Simulation summary

Formula & Space group & Case & Method & Remark & Result \\
\hline
W4VZr & F-43m & - & PET-OMAD-S (machine-learned potential) & without LO-TO splitting & highest-frequency Γ mode without LO–TO splitting 293 cm⁻¹ \\
TiPt2Ga & P63/mmc & - & PET-MAD-S 1.6 (machine-learned potential) & - & E_form -0.89 eV per atom \\
GaIn4N2Sb3 & R3m & - & PET-OMat-S (machine-learned potential) & - & Voigt–Reuss–Hill shear modulus 13.32 GPa; Young's modulus E in the Hill approximation 36.46 GPa; elastic tensor component C11 56.93 GPa; elastic tensor component C12 36.14 GPa; elastic tensor component C13 35.93 GPa; elastic tensor component C33 94.74 GPa \\
Ag2RbFrTe2 & P-3m1 & pressure: 4.5 GPa & PBEsol & without LO-TO splitting & highest-frequency Γ mode without LO–TO splitting 168 cm⁻¹ \\
NiZr3O & Cmcm & - & PBEsol & without LO-TO splitting & highest-frequency Γ mode without LO–TO splitting 432 cm⁻¹ \\
AgZnGaSe3 & Cm & - & HISS+SOC & - & theoretical E_g (direct) 1.502 eV \\
RbNa2SbO4 & I-42m & - & PBEsol & - & static dielectric constant ε_0 6.8 \\
ScYS3 & R3c & - & HSE06 & - & theoretical E_g (direct) 3.194 eV \\
Mo2WS4Te2 & Cm & uniaxial strain ε = -1% along [010] & PET-OMat-S+D3(BJ) (machine-learned potential) & - & lowest q = 0 optical phonon frequency ν_opt (minus sign if imaginary) 78.79 cm⁻¹ \\
Au4Se4BrCl3 & P1 & - & rVV10 & - & E_form -0.24 eV per atom \\
LuScTe2BrCl & Pmm2 & -3% biaxial strain in the (001) plane & rVV10 & without LO-TO splitting & highest-frequency Γ mode without LO–TO splitting 272 cm⁻¹ \\
ZnHg4Se2Te3 & I-4m2 & - & N12 & - & theoretical band gap 0.00 eV \\